When a substrate-free Hf0.5Zr0.5O2 film with a thickness of 6 cation layers, cut parallel to the (010) plane of the polar Pca21 crystal (P ∥ c, alternating Hf/Zr planes, 2 O_ads (peroxo) per face per 27 Å²) is calculated with one-shot HSE06 on r²SCAN+rVV10 orbitals and geometries (remark: not checked against measurements; the bare film is only metastable), the reaction energy per O added to the bare film as a peroxide from O2 (negative if favourable) is 0.307 eV and the ionisation potential shift relative to the clean slab (measured from the bulk valence band maximum, averaged over the two faces) is 1.05 eV.

We ran PBEsol on r²SCAN+rVV10 geometries on a substrate-free ZrO2 film with a thickness of 6 cation layers, cut parallel to the (100) plane of the polar Pca21 crystal (P ∥ c, 1 NH3(ads) per face, 26 Å² cell) (remark: not checked against measurements; the bare film is only metastable) and found that its binding energy per adsorbed NH3 relative to the pristine film (negative for favorable binding) is -1.170 eV.

When a free-standing (112) film of 8 cation layers cut from tetragonal (P42/nmc) HfO2 (indexed on a 3.6 × 3.6 × 5.2 Å cell, with 3 HF taken up on each face per 36 Å² cell) is calculated with LDA on r²SCAN+rVV10 geometries (remark: not checked against measurements; the bare film is only metastable; it may have no barrier to the lower form; only metastable), the binding energy per adsorbed HF relative to the pristine film (negative for favorable binding) is -2.299 eV.